* Aurivillius-phase SrBi2Ta2O9 (Cmc21), interstitial Pd: DFT-r2SCAN (remark: the spin is unsure; a lower state may be missing) N<sub>unpaired</sub> (q = +4) 0.0, N<sub>unpaired</sub> (q = +3) 1, N<sub>unpaired</sub> (q = +2) 0.0, N<sub>unpaired</sub> (q = +1) 1, N<sub>unpaired</sub> (q = 0) 0.0, Pd local moment for q = +3 (PAW sphere) 0.28 μB
* HfZrO4 (Pc), Sc on Hf's site next to interstitial H, polar orthorhombic phase, Hf and Zr in alternate (001) planes, charge +1, spin 1/2, about C1 symmetry, nucleus: Sc with 7 O at 2.05 to 2.32 Å and 1 H at 2.28 Å, part of the defect, 2.15 Å from the atom with the most spin: DFT-HSE06 (remark: not checked against measurements) C<sub>Q</sub>(⁴⁵Sc) -16.0 MHz, asymmetry parameter of the electric-field-gradient (EFG) tensor 0.88
* thermal ALD of Ru on Ru(10-11) from Ru(EtCp)2, then O3, doses: 10 Pa for 2 s then 100 Pa for 10 s, with 5 s purges: a mean-field microkinetic model on optB88-vdW//rev-vdW-DF2 (worse than guessing on published processes) (remark: this model missed its lab check; the model has no sink for the precursor's carbon, so any that stays limits growth; saturation is unsure, as dense layers rebuild the surface; self-limited growth) net growth per cycle (GPC) of Ru at 200 °C 0.56 atoms/nm², net growth per cycle (GPC) of Ru at 300 °C 1.2 atoms/nm², net growth per cycle (GPC) of Ru at 400 °C 1.1 atoms/nm²
* MoO<sub>2</sub>Cl<sub>2</sub> on GaN(10-10) (F on every top Ga, H on every top N, one each), adsorbed as the whole molecule, 1.01 per square nanometre: RPBE-D3//r2SCAN+rVV10 (remark: not checked against measurements; at best metastable, as a reacted form is lower in r2SCAN+rVV10) E<sub>ad</sub> (negative values indicate attraction to the surface) -0.80 eV